Simulation summary

Crystal  Symmetry  Case  Functional  Remark  Result
FeCo8  I4/mmm  -1% uniaxial strain along [110]  r2SCAN meta-GGA  -  electronic density of states near the Fermi level (within about 0.2 eV) 0.676 states/eV per atom; electron spin polarization in an energy window around E_F -62.66 %; highest spin magnetic moment among all atomic sites 2.864 Bohr magnetons
MgTcF6  R-3  at 10 GPa  MS0  doubtful: the average over energy may be far from the value at the Fermi level itself, and can even change the other way  electronic density of states near the Fermi level (within about 0.2 eV) 1.272 states/eV per atom
Y2Ru3Cu  R-3m  +1.2% biaxial strain in the (0001) plane  r2SCAN meta-GGA  -  electronic density of states near the Fermi level (within about 0.2 eV) 1.046 states/eV per atom; strain energy 4.723 meV atom⁻¹; average in-plane stress (tensile positive) 3.464 GPa
VRu3  I4/mmm  -  r2SCAN meta-GGA  -  electronic density of states near the Fermi level (within about 0.2 eV) 1.053 states/eV per atom; average band velocity magnitude at E_F 4.445 10⁵ m/s
Sc5HfLi4  P4/mmm  -  HSE06 hybrid DFT  -  electronic density of states near the Fermi level (within about 0.2 eV) 1.029 states/eV per atom
Zr2IrNi3Si4  P-4m2  +1% biaxial strain in the (001) plane, other dimensions held  MN15-L  -  electronic density of states near the Fermi level (within about 0.2 eV) 0.380 states/eV per atom
ordered CuS0.25Te0.75  P4mm  -  TM  -  electronic density of states near the Fermi level (within about 0.2 eV) 0.582 states/eV per atom
BaIrO2  Cmcm  +2% biaxial strain in the (010) plane, other dimensions held  MGGAC  -  electronic density of states near the Fermi level (within about 0.2 eV) 0.417 states/eV per atom
AcRuCoO6  P312  -1% biaxial strain in the (10-10) plane  DFT (PBEsol)  -  electronic density of states near the Fermi level (within about 0.2 eV) 0.503 states/eV per atom; electron spin polarization in an energy window around E_F 57.76 %; highest spin magnetic moment among all atomic sites 1.226 Bohr magnetons; strain energy 1.709 meV atom⁻¹; average in-plane stress (tensile positive) -1.891 GPa
MgZnPt6  Fm-3m  -1.6% biaxial strain in the (111) plane  WC  -  electronic density of states near the Fermi level (within about 0.2 eV) 0.863 states/eV per atom
BaAu2Bi4  Cmmm  -  r2SCAN+D3(BJ)  -  electronic density of states near the Fermi level (within about 0.2 eV) 0.452 states/eV per atom
EuCuSBr  P4/nmm  -  r2SCAN+SOC  -  electronic density of states near the Fermi level (within about 0.2 eV) 1.348 states/eV per atom; highest spin magnetic moment among all atomic sites 6.513 Bohr magnetons; largest absolute orbital contribution to an atom's magnetic moment 0.198 Bohr magnetons
MgCrMn2B4  Pmmm  -  OFR2  -  electronic density of states near the Fermi level (within about 0.2 eV) 0.391 states/eV per atom
ordered Cd0.5Zn0.5O  I41/amd  at 5 GPa  DFT (PBEsol)  -  electronic density of states near the Fermi level (within about 0.2 eV) 0.098 states/eV per atom
D03 Cu3Al  -  +1.5% biaxial strain in the (110) plane, other dimensions held  SCAN+rVV10  -  electronic density of states near the Fermi level (within about 0.2 eV) 0.256 states/eV per atom; average band velocity magnitude at E_F 12.19 10⁵ m/s; strain energy 2.947 meV atom⁻¹; average in-plane stress (tensile positive) 4.704 GPa
SrCaZrVO6  F-43m  -  r2SCAN meta-GGA  -  electronic density of states near the Fermi level (within about 0.2 eV) 0.322 states/eV per atom; electron spin polarization in an energy window around E_F 100 %; highest spin magnetic moment among all atomic sites 0.961 Bohr magnetons
MnFe6Ge  P-6m2  -  r2SCAN meta-GGA  doubtful: the cells may differ in a second way, such as a distortion that only some of them made, so their differences needn't come from the stated change  electronic density of states near the Fermi level (within about 0.2 eV) 0.518 states/eV per atom
L21 MnIr2Si  -  -  TPSS  -  electronic density of states near the Fermi level (within about 0.2 eV) 0.367 states/eV per atom; average band velocity magnitude at E_F 4.018 10⁵ m/s; electron spin polarization in an energy window around E_F 63.24 %; highest spin magnetic moment among all atomic sites 3.610 Bohr magnetons
Ta2Te3  C2/m  -0.5% biaxial strain in the (001) plane  r2SCAN+D3(BJ)  -  electronic density of states near the Fermi level (within about 0.2 eV) 0.349 states/eV per atom; strain energy 0.522 meV atom⁻¹; average in-plane stress (tensile positive) -0.519 GPa
PtAgF6  R-3  +1% uniaxial strain along [1-100]  DFT (PBEsol)  -  electronic density of states near the Fermi level (within about 0.2 eV) 0.976 states/eV per atom; strain energy -0.151 meV atom⁻¹; axial stress under uniaxial loading (tensile positive) 0.192 GPa
YPd5Al4  P4/mmm  -  HISS  doubtful  electronic density of states near the Fermi level (within about 0.2 eV) 0.295 states/eV per atom
Au3Cu  P63/mmc  -  LAK  -  electronic density of states near the Fermi level (within about 0.2 eV) 0.290 states/eV per atom
Pt3Al5  Cmmm  on the lattice of Pt3Cu5  DFT-LDA  -  electronic density of states near the Fermi level (within about 0.2 eV) 0.226 states/eV per atom
DySnO  P4/nmm  -  DFT (PBEsol)  not the ground state  electronic density of states near the Fermi level (within about 0.2 eV) 2.469 states/eV per atom; electron spin polarization in an energy window around E_F -88.55 %; highest spin magnetic moment among all atomic sites 4.708 Bohr magnetons
PdNb2Se6  C2/m  -1.5% biaxial strain in the (100) plane, other dimensions held  SG4  -  electronic density of states near the Fermi level (within about 0.2 eV) 0.232 states/eV per atom
Cu3Co4Ru  Cm  on the lattice of Rh3Co4Ru  DFT (PBEsol)  -  electronic density of states near the Fermi level (within about 0.2 eV) 1.033 states/eV per atom; electron spin polarization in an energy window around E_F -57.78 %; highest spin magnetic moment among all atomic sites 1.757 Bohr magnetons
TaTiSi3C5  Cm  +2% uniaxial strain along [001], other dimensions held  DFT (PBEsol)  -  electronic density of states near the Fermi level (within about 0.2 eV) 0.179 states/eV per atom; strain energy 5.290 meV atom⁻¹; axial stress under uniaxial loading (tensile positive) 7.651 GPa
Fe2GaSi  P4/mmm  -  HSE06 hybrid DFT  -  electronic density of states near the Fermi level (within about 0.2 eV) 0.232 states/eV per atom; highest spin magnetic moment among all atomic sites 0.003 Bohr magnetons
Zr5In2Cd  I4/mmm  -  r2SCAN meta-GGA  -  electronic density of states near the Fermi level (within about 0.2 eV) 0.793 states/eV per atom
Pt7In3  C2/m  -0.8% uniaxial strain along [010]  r2SCAN meta-GGA  -  electronic density of states near the Fermi level (within about 0.2 eV) 0.512 states/eV per atom; strain energy 0.360 meV atom⁻¹; axial stress under uniaxial loading (tensile positive) -0.913 GPa
Cu3Se2  R32  -  r2SCAN meta-GGA  -  electronic density of states near the Fermi level (within about 0.2 eV) 0.858 states/eV per atom
ZnScPdNi  F-43m  -  DFT (PBEsol)  -  electronic density of states near the Fermi level (within about 0.2 eV) 0.661 states/eV per atom; average band velocity magnitude at E_F 5.067 10⁵ m/s; elastic stiffness c11 135.9 GPa; elastic stiffness c12 140.0 GPa; elastic stiffness c44 60.75 GPa